Computed values

r2SCAN-D4 on a saddle from the learned potential OrbMol-v2 run on the gas-phase ligand exchange Ni(CH2CHCH2)Cp + Ga(CH3)3 → Ni(CH3)Cp + Ga(CH2CHCH2)(CH3)2 (remark: not checked against measurements; DFT didn't confirm this saddle) finished: relative electronic energy of the singlet TS for step 1 of 2 (separated reactants taken as zero) = 40.7 kJ mol⁻¹
ωB97M-V on a saddle from the learned potential OrbMol-v2 run on gas-phase ligand exchange between Ta(CH3)2Br3 and Al(CH3)3 to form Ta(CH3)3Br2 and Al(CH3)2Br (remark: not checked against measurements; DFT didn't confirm this saddle) finished: relative electronic energy of the singlet TS for step 2 of 2 (separated reactants taken as zero) = -53.9 kJ mol⁻¹